Computed values

According to r2SCAN, rhombohedral Y2UFe6Ru3B6 (R-3m, #166) has a shear elastic modulus of 94 GPa and a Young modulus of 233 GPa.